Computed values

transition-state theory on optB88-vdW//r2SCAN+rVV10 predicts that MoF6 adsorbed on F/TiN(111) (1 ML, adsorbed at the next-layer N sites) (0.93 nm² supercell) (remark: not checked against measurements; includes a rearrangement of the surface) has a Arrhenius activation energy of molecular desorption (250 °C) of 1.67 eV, a log10 of the rate constant of molecular desorption in s⁻¹ (150 °C) of -4.0, a log10 of the rate constant of molecular desorption in s⁻¹ (250 °C) of -0.1, a log10 of the rate constant of molecular desorption in s⁻¹ (350 °C) of 2.4 and a log10 of the rate constant of molecular desorption in s⁻¹ (450 °C) of 4.3.
transition-state theory on optB88-vdW//r2SCAN+rVV10 (no better than guessing on published processes) gives the initial uptake of bis(ethylcyclopentadienyl)ruthenium after the inhibitor acetylacetone (enol) (100 Pa; a full layer wherever it stays) on wurtzite CoO(0001) with 5.7 bridging OH per nm² (a model of cobalt's native oxide) versus methylated amorphous SiO2 (a model of SiOCH), with 2.8 Si-CH3 and 1.4 OH per nm² (precursor pressure of 10 Pa) (remark: r2SCAN+rVV10 missed its lab check on sticking probabilities; first steps on ideal surfaces, not a film's selectivity; one patch of a glass that a learned potential made; the limits are for a further step that takes 1 s or no time; the slab may have a lower form; this approach missed its lab check on selectivity; this method nearly closes the oxide's gap; uptake on SiOCH may be too high; uptake on oxidised Co is rough) a lower limit of log10 of the uptake rate on oxidised Co over that on SiOCH (150 °C) of -15.6 and a upper limit of log10 of the uptake rate on oxidised Co over that on SiOCH (150 °C) of -11.9.
r2SCAN+rVV10 gives a freestanding HfO2 membrane with (001) faces and 4 cation layers, derived from the monoclinic P21/c polymorph (pristine surface) (remark: not checked against measurements) an effective coordination number in cation layer 1 (counted from the surface, mean of both faces) of 4.8 and an effective coordination number in cation layer 2 (counted from the surface, mean of both faces) of 6.1.
r2SCAN meta-GGA predicts that a free-standing [111] nanowire (d = 0.57 nm) of AlIr (space group Pm-3m, no. 221) (10 atoms per unit cell, composition Al5Ir5) has a calculated band gap of 0.09 eV.
DD-PBE0 predicts that an O vacancy holding one H in amorphous In-Ga-Zn oxide (In:Ga:Zn = 1:2:1) (mean over sites, Fermi level at the conduction band minimum, against ½O2 and ½H2) (remark: a learned potential made the glass; not checked against measurements; some of its traps are shallow in r2SCAN, and may ionise in a larger cell) has a formation energy (charge -1) of 3.98 eV.
r2SCAN meta-GGA predicts that BaAlGe (space group P-6m2) (r2SCAN structure) (remark: the lattice has imaginary phonons at 295 K in one or more functionals) has a ballistic conductance per area (across the (0001) plane) of 0.211 ×10¹⁵ S/m², a ballistic conductance per area (across the (10-10) plane) of 0.381 ×10¹⁵ S/m², a ballistic conductance per area (across the (11-20) plane) of 0.377 ×10¹⁵ S/m² and a ballistic conductance per area (across the (10-11) plane) of 0.338 ×10¹⁵ S/m².
optB86b-vdW predicts that a 3-layer stack of MoSi2N4 in AbBcBbA BcCaCcB AbBcBbA stacking (stacking listed bottom to top, anions in uppercase) (remark: not checked against measurements) has a lattice constant (fixed at the lone layer's) of 2.903 Å, an interlayer binding energy (per interface) of 26.86 meV/Å², an electrostatic potential step (vacuum above minus below) of 0.0 mV and an out-of-plane 2D polarization (positive upward) of 0.000 pC/m.
PBE0-D3(BJ)/SMD//B3LYP-D4 predicts that aqueous Si–Si hydrolysis of the silicon model cluster Si(SiH3)3–SiH3 (direct pathway with no adduct intermediate, in pure water, 3 extra water molecules treated explicitly) (remark: this method missed its lab check) has a Gibbs energy barrier at 25 °C (largest rise from the reactants or any minimum reached first) of 151.0 kJ/mol and a log10 of the Eyring rate per bond in s⁻¹ (25 °C, in pure water) of -13.7.